Calculated properties

Crystal  System  Theory  Remark  Nuclear quadrupole coupling constant C_Q of ⁷¹Ga [MHz]
a-InGaZnO4 obtained at a quenching rate of 270 K ps⁻¹  Ga atom (bonded to 4 O at 1.82 to 1.94 Å), defect-free, quenched sample 7  r²SCAN with semicore states  such values missed their lab check; a learned potential made the glass  19.9